DFT results

[DFT (r2SCAN)] CaBi3O6 [R-3], (11-23) surface (remark: perhaps lowered by a distortion): surface energy = 0.27 J/m2
[DFT (r2SCAN)] Cd2SiAs4 [I-4], (211) slab (remark: perhaps lowered by a distortion): surface energy = 0.19 J/m2
[r2SCAN+U] CrGeRuO6 [P42nm]: computed min. direct gap = 0.26 eV
[DFT (r2SCAN)] CaAs2O6 [P-31m], temperature: 300: maximum directional lattice thermal conductivity at 300 K from the Boltzmann transport equation with r2SCAN = 21.72 W/(m·K), isotopically pure average lattice thermal conductivity at 300 K (r2SCAN, BTE) = 17.23 W/(m·K), four-phonon scattering fraction for heat-carrying modes at 300 K from the Boltzmann transport equation with r2SCAN = 3.0 %, thermal-conductivity-weighted median phonon mean free path at 300 K from r2SCAN BTE calculations = 35.1 nm, phononic thermal conductivity κph parallel to the crystallographic a axis at 300 K from the BTE at the r2SCAN level = 21.72 W/(m·K), lattice thermal conductivity along the b axis at 300 K (BTE, r2SCAN) = 21.72 W/(m·K)
[DFT (r2SCAN)] SrBe15O16 [P3]: enthalpy of formation = -2.91 eV/atom
[hybrid DFT (HSE06)] CuGaGeSiAs4 [I-4]: cell volume per atom = 21.7 Å3/atom
[r2SCAN+DMFT at 600 K with no U on the anions, paramagnetic, from the conductivity under 0.5 eV] Ti2N2F [C2/c]: DMFT plasma frequency from the optical conductivity below 0.5 eV = 2.26 eV
[Boltzmann equation in r2SCAN] BaZr2CoNiBiSb2 [P3m1], temperature: 300: BTE-calculated mean phonon thermal conductivity κph at 300 K using the r²SCAN functional = 4.69 W/(m·K), lattice thermal conductivity along the least conductive direction at 300 K (r2SCAN) = 3.50 W/(m·K), r2SCAN anisotropy ratio (max/min) of the lattice thermal conductivity κL at 300 K = 1.5, r2SCAN average phonon linewidth-to-frequency ratio at 300 K = 0.7 %, fraction of the phonon thermal conductivity carried by interband tunneling at 300 K (r2SCAN BTE) = 2.00 %
[hybrid DFT (HSE06)] Li5Ni4AlTi2O12 [C2]: computed band gap = 4.16 eV
[DFT (r2SCAN)] Mo3O7F2 [Ama2]: minimum ħω_p over polarizations = 2.41 eV, ratio of the two largest principal plasma energies (smaller/larger) = 0.69, flat-surface absorptance averaged over the solar spectrum = 51 %, T_vis (daylight, 200 nm thick film) = 13 %, plasmonic figure of merit −ε′/ε″ at 555 nm = 0.00, reflectance R at λ = 555 nm = 11 %
[r2SCAN+rVV10] bismuth tantalum telluride (Bi2Ta3Te5) [I-43m], (100) slab: work function Φ = 4.57 eV
[r2SCAN+rVV10] RuSiSe [P21/c]: calculated density = 7.06 g/cm^3, energy of cohesion = 5.17 eV/atom
[r2SCAN, for the best-conducting or the mean polarisation] Sr4Ca2V5MoO18 [P4/mmm]: Epl of the lowest plasmon mode (best-conducting or average polarization) = 1.67 eV
[DFT (r2SCAN)] Tl2Ta2Si3O12 [P213]: total magnetic moment per atom = 0.00 μB/atom
[Boltzmann equation in PET-MAD, on a structure that the potential relaxed and DFT didn't] CdAsP [P41212], temperature: 300: average phonon thermal conductivity at 300 K from Boltzmann transport with an ML potential = 4.43 W/(m·K), κL along the highest-κL direction (BTE, MLIP, 300 K) = 4.69 W/(m·K), smallest eigenvalue of κ_lat (ML potential, phonon BTE, T = 300 K) = 3.92 W/(m·K), MLIP-based Boltzmann-transport lattice thermal conductivity anisotropy (highest/lowest direction) at 300 K = 1.20, isotropic average of κl at 300 K in the absence of isotopic disorder (MLFF-based Boltzmann transport calculation) = 4.48 W/(m·K), average fractional linewidth Γ/ω at T = 300 K from the phonon BTE with an ML potential = 1.37 %
[r2SCAN+rVV10] Rb2SnCl2F2 [Pnma], (010) slab: surface energy = 0.16 J/m2
[hybrid DFT (HSE06)] barium magnesium platinum oxide (BaMgPt2O6) [C2/m], temperature: 300: largest principal value of the lattice thermal conductivity tensor at 300 K (HSE06, phonon BTE) = 18.25 W/(m·K), Tr(κL)/3 of the isotope-pure crystal at 300 K from the phonon Boltzmann equation with HSE06 = 13.08 W/(m·K), four-phonon scattering rate normalized to the total rate for heat-carrying phonons at 300 K (BTE at the HSE06 level) = 5.8 %, mean free path above which phonons carry half of the heat at 300 K (Boltzmann transport, HSE06) = 39.0 nm, κph(300 K) along a from HSE06 Boltzmann transport calculations = 18.25 W/(m·K), lattice thermal conductivity κb at 300 K from HSE06 BTE calculations = 16.27 W/(m·K)
[DFT (r2SCAN)] intermetallic Pd2Ga2Al [P-3m1], (0001) slab: surface energy = 1.32 J/m2
[r2SCAN+rVV10 with the gap of HSE06, with independent particles] PbGeO3 [R-3]: extinction coefficient k of the film at 193 nm = 1.36, Re(ñ) of the film at 193 nm = 1.99
[r2SCAN with the gap of HSE06, with independent particles] ordered Ca3Al2Sb3.75As0.25 [Pm]: extinction coefficient k of the film at 365 nm = 2.50, Re(ñ) of the film at 365 nm = 3.98
[r2SCAN's bands fitted to HSE06's (with spin-orbit coupling)] bismuth copper telluride (BiCuTe2) [R3m], temperature: 300, bands: hse06, doping: 20: Eg used (HSE06+SOC, < 0 for band overlap) = 0.01 eV
[DFT (r2SCAN)] beryllium aluminum oxide (BeAl10O16) [R3m]: cell volume per atom = 8.8 Å3/atom
[DFT (r2SCAN)] copper zinc gallium sulfide (CuZn2GaS4) [P2221]: r2SCAN high-frequency relative permittivity = 6.29
[DFT (r2SCAN)] LaCuZnAs2 [P3m1]: enthalpy of formation = -0.85 eV/atom
[rev-vdW-DF2] GaSbTe [Pnma]: calculated density = 5.71 g/cm^3, energy relative to the most stable decomposition products = 37 meV atom⁻¹
[r2SCANh] calcium titanium oxide (CaTi2O5) [Pmmn]: total magnetic moment per atom = 0.00 μB/atom
[SCAN] rhodium vanadium oxide (RhVO4) [P2/c]: total magnetic moment per atom = 0.00 μB/atom
[r2SCAN+rVV10] VRhGe [F-43m], (311) surface (remark: may be polar): surface energy = 2.37 J/m2
[r2SCAN+U] CaMn3O4 [Pm-3m]: total magnetic moment per atom = 0.00 μB/atom
[DFT (r2SCAN)] barium ruthenium silicide (BaRu2Si2) [Fddd], (101) slab: work function Φ = 3.63 eV
[DFT (r2SCAN)] magnesium beryllium chloride (MgBe2Cl6) [Pbcn], temperature: 300: κL along c at 300 K (r2SCAN-BTE) = 1.17 W/(m·K)
[r2SCAN+rVV10] barium cadmium telluride (Ba2CdTe3) [Pnma], temperature: 300: κL along c at 300 K (r2SCAN-BTE) = 0.78 W/(m·K)